Computed values

When NH₃/Ge(100)-(2×1) with SH and H on opposite ends of each dimer and every SH on the same side of the row (associative (non-dissociative) adsorption at 0.78 nm⁻²) is calculated with RPBE-D3//r²SCAN+rVV10 (remark: not checked against measurements), the E_slab+ads − E_slab − E_ads,free is -0.41 eV.

We ran rev-vdW-DF2 on adsorbed layer of C atoms on Si-terminated NiSi₂(111) (in-plane cell area 1.15 nm²) (remark: not checked against measurements; the surface itself rearranges; lies above a mixture of thinner and denser layers in rev-vdW-DF2; may be far too high, as forms that rebuild the surface were set aside) and found that its average formation energy per adsorbate with respect to CH₄ and H₂ gases, 5.2 adsorbates/nm² is 2.69 eV.

We ran rev-vdW-DF2 on r²SCAN+rVV10 geometries on the reaction Si-H + H2S → Si-SH + H2 of one molecule with one Si-H bond in amorphous SiCN:H with a hydrogen content of 39 at.% (simulation cell Si₃₆N₂₂C₂₈H₅₄) (for a single site chosen for its low-energy transition state, bond length 1.5 Å, the Si under attack bound to 2 H, 1 N and 1 C and the departing H to 1 Si) (remark: the same calculation in r2SCAN+rVV10 missed its lab check on reaction energies; the glass is a bond-switching model) and found that its final-state energy relative to the free reactant molecule and pristine glass (by-product in the gas phase, negative if exoergic) is -0.58 eV.

We ran r²SCAN ΔSCF on HSE06 geometries on a Si atom (bonded to 4 O at 1.59 to 1.64 Å; 3.5 Å from the defect's centre; 0.6 Å into the amorphous SiO2 from the interface) at interstitial H (charge +1; 0.4 Å into the orthorhombic Hf0.5Zr0.5O2 from the interface) in a stack of o-Hf₀.₅Zr₀.₅O₂(100)/a-SiO₂ heterostructure (remark: atoms' shifts narrowly missed their lab check; one small model of the interface; the alloy is an ordered stand-in; the frozen core made Si's shifts 12% too large in test molecules) and found that its Si 2p BE shift vs. the same atom without the defect is 0.21 eV.

We ran r²SCAN+rVV10 on an α-In₂Se₃ bilayer whose upper layer (4-fold side up) shifts laterally from BaCcB to CbAaC over an AbBcA lower layer (4-fold side down) (with +4% biaxial strain applied, stacking notation starts at the bottom, capitals mark anions) (remark: not checked against measurements) and found that its in-plane lattice constant held at that of the equally strained single layer is 4.189 Å, its magnitude of the electrostatic potential step across a lone α-In2Se3 layer on this lattice is 1.277 V, its change in the potential step ΔV = V(vacuum above) − V(vacuum below) is -26.7 mV, its 2D switchable OOP polarization (half the absolute change in dipole moment per area) is 0.118 pC/m, its binding energy between the layers is 16.40 meV/Å^2 and its maximum interfacial shear stress between the sliding layers is 405 MPa.

When face-centered cubic iridium (r²SCAN geometry) is calculated with r²SCAN with spin–orbit coupling + Boltzmann transport with a constant relaxation time (remark: the same calculation in r2SCAN missed its lab check on Hall coefficients for a constant mean free path; the mean Hall coefficient's sign depends on the scattering that is assumed), the ordinary RH (295 K, B → 0) is 0.247 ×10⁻¹⁰ m³/C.

When randomly placed H atoms on N sites in tantalum(III) nitride in P6̄m2 (concentration 6% on the nitrogen sublattice, 2.9 per 100 sites overall) is calculated with r²SCAN on PBEsol geometries, the approximate Ta share of the projected DOS at the Fermi level is 92 %, the approximate N share of the projected DOS at the Fermi level is 8 % and the approximate H share of the projected DOS at the Fermi level is 1 %.

We ran ωB97M-V//r²SCAN+rVV10 on a full inhibitor layer of pivalic acid (bound by tBuCOOH + OH* → C5H9O2* + H2O) on amorphous Al2O3 with 7.2 OH per nm² (1.11 nm² cell, 3.6 molecules per nm²) (remark: r2SCAN+rVV10 missed its lab check on layers' densities and losses; one patch of a glass that a learned potential made; the slab has a lower form) and found that its mean ΔE_rxn per molecule is -0.67 eV and its reaction energy for reinstating the most weakly bound molecule in the layer is -0.36 eV.

When interstitial H diffusion in cubic scandium sesquioxide in Ia3̄ (path: the lowest for long-range travel, charge +1) is calculated with PBEsol (remark: not checked against measurements), the migration energy ΔEm is 0.79 eV, the pressure derivative of the migration barrier, dE_m/dP is 0.9 Å³, the dE_m/dε for in-plane biaxial strain, (001) plane (ε > 0 in tension, min. over orientations) is -46 meV/%, the highest slope of migration energy vs. tensile biaxial strain in the (001) plane among hop orientations is 37 meV/%, the min. dE_m/dε over orientations (uniaxial stress ∥ [110], tensile ε > 0) is -30 meV/% and the upper limit over orientations of the slope of hopping barrier versus tensile strain, uniaxial loading along [110] is 19 meV/%.

We ran B2GP-PLYP-D3(BJ)//ωB97X-D3(BJ) on the gas-phase dissociation Si(OH)(OtBu)2 → Si(OtBu)2 + OH (remark: not checked against measurements) and found that its bond dissociation energy (BDE) at 0 K is 3.45 eV.

We ran r²SCAN+rVV10 on La-doped rutile TiO₂ with 1 La replacing Ti and 1 interstitial H per 16 formula units (most stable of the configurations tested, unstressed P1 structure, axes as in ideal rutile with a ≤ b) (remark: not checked against measurements; the rutile cell is partly reconstructed; the rutile cell can't hold a distortion that may lower it) and found that its lattice parameter along the a axis is 4.597 Å, its lattice parameter b is 4.674 Å, its cell length c is 3.016 Å, its formula unit volume Vfu is 32.39 Å³ and its maximum absolute deviation of the lattice angles α, β, γ from 90° is 1.1 °.

We ran harmonic transition-state theory on RPBE//rev-vdW-DF2 on the reaction Al(N(CH3)2)2Cl* → Al(N(CH3)2)Cl* + N(CH3)2* on Al-terminated θ-CuAl2(001) and found that its log10 of the forward rate constant in s⁻¹ at 200 °C is 9.0, its log10 of the forward rate constant in s⁻¹ at 300 °C is 9.8, its log10 of the forward rate constant in s⁻¹ at 400 °C is 10.4, its log10(k_rev/s⁻¹) at 300 °C, per site at unit coverages is 9.3 and its log10 of the reactive sticking coefficient at 300 °C is -0.1.

When a free-standing 3.02 nm thick (111) film of cobalt monoaluminide in Pm3̄m (thickness 37 atomic layers, two Al-terminated surfaces, T = 300 K, I ∥ [101̄]) is calculated with RPBE on rescaled PBEsol geometries (remark: not checked against measurements), the conductance per unit width in the ballistic limit is 15.8 G₀/nm, the area-normalized ballistic conductance is 0.399 ×10¹⁵ S/m², the specific ballistic conductance (G/A) divided by its bulk value is 0.953 and the conductivity relative to bulk at the same constant relaxation time is 0.703.

When the initial complex formed between CuCl and N₂H₄ in the gas phase before protolytic cleavage to Cu(NH₂NH) and HCl (singlet state) is calculated with ωB97X-D3(BJ), the entropy minus the summed entropies of the isolated reactants, all at 1 bar and 298 K is -135.5 J/(mol K) and the total Hirshfeld charge of the reactant 1 fragment is -0.22 e.

When the reaction C6H5S* + H* → PhSH at a full inhibitor layer of benzenethiol (bound by PhSH + NH2* → C6H5S* + NH3; 3.4 per nm²) on amorphous Si₃N₄ with 4.3×10¹⁴ cm⁻² NH₂ and 4.3×10¹⁴ cm⁻² NH (A = 1.16 nm² per cell) is calculated with transition-state theory on HSE06-D3(BJ)//r²SCAN+rVV10 (remark: r2SCAN+rVV10 missed its lab check on layers' densities and losses; from a constrained structure, not a true saddle; its edge-sharing tetrahedra may be unusually reactive; one patch of a glass that a learned potential made; the slab has a lower form; with estimated vibrations), the Arrhenius activation energy Ea,f of the forward step, T = 250 °C is 3.10 eV, the log10 of the first-order rate constant of the forward reaction in s⁻¹ at 250 °C is -16.4 and the log10 kr (reverse reaction, kr in s⁻¹) at 250 °C is 11.3.

When the reaction Mo(C6H6)* + O* → Mo(cyclo[CCHCHCHCHCH])* + OH* on Mo(321) is calculated with harmonic transition-state theory on optB88-vdW//rev-vdW-DF2 (remark: the same calculation in rev-vdW-DF2 missed its lab check on barriers; the barrier may be far too high, as the path may not begin at the reactant's lowest pose), the log10 of the forward reaction rate per site in s⁻¹ at unit coverages and 200 °C is -1.8, the log10 of the forward reaction rate per site in s⁻¹ at unit coverages and 300 °C is 0.8, the log10 of the forward reaction rate per site in s⁻¹ at unit coverages and 400 °C is 2.7 and the log10(k_rev/s⁻¹) at 300 °C, per site at unit coverages is 4.0.

When w-Al₀.₇₅Sc₀.₂₅N with Zn at 6.25% of the metal sites and charge-balancing vacancies at 2.08% of the N sites (unstressed, one Al₃₃Sc₁₂Zn₃N₄₇ SQS, uniform polarity inversion across the flat-layer hexagonal state) is calculated with LDA, the spontaneous polarisation along c, taken as half the switched charge is 114.1 μC cm⁻².

We ran RPBE ΔSCF on r²SCAN+rVV10 geometries on a C atom (bonded to 2 H and O, and to Rh of the surface) of intact adsorbed HCHO on pristine rhodium (111) substrate (coverage = 1.01/nm2) and found that its binding energy of the C 1s photoemission line (zero at the Fermi level, calibrated using one measured line) is 284.39 eV.

We ran r2SCAN on wurtzite GaN with 4.17% Sr and 4.17% Hf on the cation sublattice (fully relaxed, single Ga₄₄Sr₂Hf₂N₄₈ SQS) (remark: the same calculation in r2SCAN+rVV10 missed its lab check) and found that its basal-plane high-frequency permittivity ε∞,11, 3 ∥ c is 5.56 and its ion-clamped dielectric constant parallel to c is 5.74.

We ran rev-vdW-DF2 on the reaction SiO* → O* + Si* on Mo/Si-terminated tetragonal MoSi2(110) and found that its oxygen-silicon distance in the activated complex (bond being broken) is 2.34 Å, its magnitude of the imaginary frequency at the transition state in the rigid-slab approximation is 142 1/cm, its net charge on the adsorbate at the saddle point (Bader partitioning) is -1.12 e and its ZPE correction to the forward barrier is -0.02 eV.

We ran PBEsol ΔSCF on r²SCAN+rVV10 geometries on a C atom (bonded to 2 H, C and Al, and to Al of the surface) of intact adsorbed AlEt3 on bare NiAl(110) (coverage 1.08 per nm²) (remark: not checked against measurements) and found that its core-level C 1s binding-energy shift (relative to C bonded to 2 H, C and Al in gaseous AlEt3, after adding the adsorbate-free surface's work function) is -1.00 eV.

When the tetragonal P42/nmc phase of ZrO₂ with La (6.25% of cation sites) and Si (3.12% of cation sites), charge-balanced by vacancies on 1.56% of the O sublattice (fully relaxed, single Zr₂₉La₂SiO₆₃ SQS) is calculated with HSE06 on r²SCAN+rVV10 geometries (remark: not checked against measurements), the theoretical bandgap energy (counting any defect levels) is 5.6 eV.

We ran binary-encounter-Bethe (BEB) theory on Hartree-Fock orbitals with an ωB97M-V threshold on gaseous Fe(PF3)3 (name: tris(trifluorophosphine)iron) (remark: not checked against measurements; Hartree-Fock's electronic state may differ from DFT's) and found that its total electron ionization (EI) cross-section maximum is 17.5 Å² and its incident electron energy at maximum ionization cross section is 116 eV.

When an isolated neutral Ar–Os atom pair (lowest electronic state found, unrestricted calculation) is calculated with scalar-relativistic r²SCAN, the net unpaired electron count at an internuclear distance of 2.2 Å is 4, the net unpaired electron count at an internuclear distance of 2.4 Å is 4, the net unpaired electron count at an internuclear distance of 2.6 Å is 4, the net unpaired electron count at an internuclear distance of 2.8 Å is 4, the net unpaired electron count at an internuclear distance of 3 Å is 4 and the net unpaired electron count at an internuclear distance of 3.25 Å is 4.